Computed values

monoclinic CuHg2NiO4 (P2/c, no. 13), (110) slab / r²SCAN / E_vac − E_VBM: 4.8 eV